Calculated properties

crystal & case & method & remark & result \\
\hline
organosilicate glass (SiCOH) with one methyl group to each Si (modelled as Si22C22O33H66) & reaction Si-O + HCl → Si-Cl + H-O of one molecule with one Si-O bond, at one 1.63 Å bond picked as typical, with the attacked Si bonded to 3 O and 1 C, and the leaving O to 2 Si at an angle of 145° to the bond & r2SCAN+rVV10 & this method missed its lab check on reaction energies; the glass is a bond-switching model & reaction free energy (25 °C, 1 bar of each gas) 0.64 eV; reaction free energy (400 °C, 1 bar of each gas) 1.19 eV; reaction free energy (900 °C, 1 bar of each gas) 1.89 eV \\
amorphous AlN & reaction Al-N + HF → Al-F + H-N of one molecule with one Al-N bond, at one 2.09 Å bond picked for a low transition state, with the attacked Al bonded to 4 N, and the leaving N to 4 Al at angles of 107°, 107° and 130° to the bond & r2SCAN+rVV10 & this method missed its lab check on reaction energies; a learned potential made the glass; other bonds change too; the search is unsure in glasses with a metal; the molecule falls apart with no barrier & reaction free energy (25 °C, 1 bar of each gas) -1.65 eV; reaction free energy (400 °C, 1 bar of each gas) -1.05 eV; reaction free energy (900 °C, 1 bar of each gas) -0.27 eV \\
FSG (SiOF) with 7 at.% F (modeled as Si$_{36}$F$_8$O$_{68}$) & reaction Si-F + HCl → Si-Cl + HF of one molecule with one Si-F bond, one typical site, r(Si–F) = 1.57 Å, CN of attacked Si = 1 F + 3 O, CN of leaving F = 1 Si & r2SCAN+rVV10 & this method missed its lab check on reaction energies; the glass is a bond-switching model & Δ$_r$G at 25 °C and gas partial pressures of 1 bar each, with the by-product released as a gas 0.70 eV; Δ$_r$G at 400 °C and gas partial pressures of 1 bar each, with the by-product released as a gas 0.71 eV; Δ$_r$G at 900 °C and gas partial pressures of 1 bar each, with the by-product released as a gas 0.72 eV \\
P2O5-SiO2 glass with an atomic ratio Si:P of 8:1 (model composition Si$_{32}$P$_4$O$_{74}$) & reaction P-O + NH3 → P-NH2 + H-O of one molecule with one P-O bond, at a single typical bond 1.56 Å long, where the attacked phosphorus has 4 P–O bonds and the leaving oxygen has 1 O–P and 1 O–Si bonds 143° apart & r2SCAN+rVV10 & this method missed its lab check on reaction energies; the glass is a bond-switching model & reaction free energy (25 °C, 1 bar of each gas) 0.49 eV; reaction free energy (400 °C, 1 bar of each gas) 1.09 eV; reaction free energy (900 °C, 1 bar of each gas) 1.84 eV \\
Si$_3$N$_4$ (amorphous) & reaction Si-N + H2 → Si-H + H-N of one molecule with one Si-N bond, one representative bond, d(Si–N) = 1.74 Å, forming ∠Si–N–Si = 109° and 130°, attacked Si bound to 4 N, leaving N to 3 Si & r2SCAN+rVV10 & this method missed its lab check on reaction energies; a learned potential made the glass; the attacked bond doesn't fully break & reaction free energy (25 °C, 1 bar of each gas) 2.12 eV; reaction free energy (400 °C, 1 bar of each gas) 2.64 eV; reaction free energy (900 °C, 1 bar of each gas) 3.34 eV \\
amorphous MgAl2O4 & reaction Al-O + H2O → Al-OH + H-O of one molecule with one Al-O bond, at one 1.75 Å bond picked for a low product, with the attacked Al bonded to 4 O, and the leaving O to 2 Al and 1 Mg at angles of 96° and 132° to the bond & r2SCAN+rVV10 & this method missed its lab check on reaction energies; a learned potential made the glass; other bonds change too; the search is unsure in glasses with a metal; the molecule falls apart with no barrier; the attacked bond doesn't fully break; includes a lasting rearrangement of the glass & reaction free energy (25 °C, 1 bar of each gas) -0.66 eV; reaction free energy (400 °C, 1 bar of each gas) 0.00 eV; reaction free energy (900 °C, 1 bar of each gas) 0.83 eV \\
SrTiO$_3$ (amorphous) & reaction Sr-O + H2O → Sr-OH + H-O of one molecule with one Sr-O bond, one Sr–O bond (2.63 Å, chosen for a low saddle-point energy), Sr under attack 7-fold coordinated by O, leaving O shared by 1 Ti and 3 Sr at 90°, 118° and 145° to the bond & r2SCAN+rVV10 & this method missed its lab check on reaction energies; a learned potential made the glass; other bonds change too; the search is unsure in glasses with a metal; the attacked bond doesn't fully break & reaction free energy (25 °C, 1 bar of each gas) -0.64 eV; reaction free energy (400 °C, 1 bar of each gas) -0.03 eV; reaction free energy (900 °C, 1 bar of each gas) 0.74 eV \\
Zr$_2$Al$_2$O$_7$ (amorphous) & reaction Zr-O + H2O → Zr-OH + H-O of one molecule with one Zr-O bond, for cleavage of one typical Zr–O bond of length 2.28 Å, Zr center bound to 8 O, departing O bound to 2 Al and 2 Zr, angles at O of 99°, 102° and 135° to the bond & r2SCAN+rVV10 & this method missed its lab check on reaction energies; a learned potential made the glass; other bonds change too; the search is unsure in glasses with a metal; the attacked bond doesn't fully break & reaction free energy (25 °C, 1 bar of each gas) 2.12 eV; reaction free energy (400 °C, 1 bar of each gas) 2.82 eV; reaction free energy (900 °C, 1 bar of each gas) 3.72 eV \\
Si$_{28}$B$_{24}$N$_{54}$C$_8$H$_{10}$ model of amorphous SiBCN with 8 at.% hydrogen & reaction B-N + H2 → B-H + H-N of one molecule with one B-N bond, one reaction site chosen for a low transition state: 1.55 Å bond, attacked B 3-fold coordinated by N, leaving N linked to 2 B and 1 Si, making angles of 105° and 118° with the bond & r2SCAN+rVV10 & this method missed its lab check on reaction energies; the glass is a bond-switching model; this glass's gap and easiest reactions may be those of defects & reaction free energy (25 °C, 1 bar of each gas) -0.56 eV; reaction free energy (400 °C, 1 bar of each gas) -0.05 eV; reaction free energy (900 °C, 1 bar of each gas) 0.66 eV \\
amorphous silicon oxycarbide with 9% C and no H (modelled as Si42C10O64) & reaction Si-C + NH3 → Si-NH2 + H-C of one molecule with one Si-C bond, at one 2.05 Å bond picked for a low transition state, with the attacked Si bonded to 2 O and 2 C, and the leaving C to 4 Si at angles of 100°, 101° and 113° to the bond & r2SCAN+rVV10 & this method missed its lab check on reaction energies; the glass is a bond-switching model & reaction free energy (25 °C, 1 bar of each gas) 0.16 eV; reaction free energy (400 °C, 1 bar of each gas) 0.81 eV; reaction free energy (900 °C, 1 bar of each gas) 1.65 eV \\
low-density amorphous form of SiO$_2$ & reaction Si-O + H2O → Si-OH + H-O of one molecule with one Si-O bond, for one 1.63 Å Si–O bond chosen for its low-energy transition state, attacked Si coordinated by 4 O, leaving O by 2 Si, Si–O–Si angle 125° & r2SCAN+rVV10 & this method missed its lab check on reaction energies; the glass is a bond-switching model & reaction free energy (25 °C, 1 bar of each gas) 0.23 eV; reaction free energy (400 °C, 1 bar of each gas) 0.83 eV; reaction free energy (900 °C, 1 bar of each gas) 1.58 eV \\
Si$_2$N$_2$O (amorphous) & reaction Si-O + HCl → Si-Cl + H-O of one molecule with one Si-O bond, a single 1.63 Å bond, picked for its low TS energy, between the attacked Si (bound to 3 O, 1 N) and the leaving O (bound to 2 Si, bond angle 122°) & r2SCAN+rVV10 & this method missed its lab check on reaction energies; a learned potential made the glass; the attacked bond doesn't fully break & reaction free energy (25 °C, 1 bar of each gas) 0.60 eV; reaction free energy (400 °C, 1 bar of each gas) 1.19 eV; reaction free energy (900 °C, 1 bar of each gas) 1.96 eV \\